Computed values

compound & symmetry & case & method & remark & total (electronic + ionic) dielectric constant \\
\hline
PbCd3TeSSe2 & Cm & - & PBEsol & - & 14.0 \\
SnIrTa & F$\bar{4}$3m & - & PBEsol & - & 26.7 \\
ScTlFr$_{2}$Cl$_{6}$ & Fm$\bar{3}$m & - & r2SCAN & - & 12.0 \\
Rb2HOBr & P21/m & +1% uniaxial strain along [001], other dimensions held & PBEsol & - & 6.8 \\
SnAlKO$_{4}$ & I$\bar{4}$ & - & r2SCAN & - & 6.1 \\
CsInRuH6 & P312 & - & r²SCAN+D3(BJ)-ATM & - & 11.6 \\
Li2BaTiO4 & I-42m & - & PBEsol+U & - & 11.2 \\
Zn$_{5}$CdSSe$_{5}$ & Cm & applied [001]–[010] shear of +1.2% & PBEsol & doubtful & 10.1 \\
CsAt & Pm$\bar{3}$m & - & r2SCAN & - & 7.3 \\
V$_{2}$SrO$_{6}$ & C2/m & +1.6% (010) biaxial strain & r²SCAN+D3(BJ) & - & 20.0 \\
YIn2GaN4 & P3m1 & - & PBEsol & doubtful & 13.5 \\
KLiO & Cmce & - & r²SCAN+D3(BJ) & - & 8.9 \\